Calculated properties

NbW2Mo3C6 [P3m1], +1.5% strain applied along the [11-20] axis by r²SCAN -> density of states within about 0.4 eV of the Fermi level 0.271 states/eV per atom, energy relative to the unstrained cell 3.420 meV/atom, uniaxial stress, positive in tension 7.081 GPa
TaNbO5 [Pmc21] by r²SCAN -> theoretical smallest direct gap 2.316 eV
cubic perovskite PbSnO3 [Pm-3m] by r2SCAN+rVV10 -> energy of formation -1.63 eV/atom
NaLaSn2O6 [Fm-3m] by GGA-PBE -> theoretical smallest direct gap 1.787 eV
IrPtGeSi [Pm], biaxial ε∥ = -1%, (010) plane by GGA-PBE -> longest distance from Ge to its first shell of neighbours 2.939 Å, strain normal to the (010) plane 0.999 %
TiSiC2 [P63mc], under 8 GPa by GGA-PBE -> change in volume -4.116 %
InGaAlN3 [P3m1] by HSE06@PBE -> theoretical smallest direct gap 1.609 eV
YSc4AlN6 [Pm], applied [001]–[010] shear of +1.2% by HSE -> theoretical band gap 1.16 eV
CuGaSiO4 [Cc], biaxial ε∥ = +1.5%, (001) plane by GGA-PBE -> mean electron mass 1.44 m_e
ordered SnS0.5Se0.5 [R-3m] by LDA -> volume 24.3 Å³/atom
Pb2TiNbO6 [P4/mmm] by GGA-PBEsol -> volume 12.6 Å³/atom
dipraseodymium trioxide [P-3m1] by GGA-PBEsol -> lattice constant a 3.780 Å, lattice constant c 5.858 Å, density 7.554 g/cm³, mean distance to the nearest neighbour 2.342 Å; vs experiment: a = 3.86, c = 6.018 Å (La2O3 type), density = 6.88 g/cm³ (trigonal)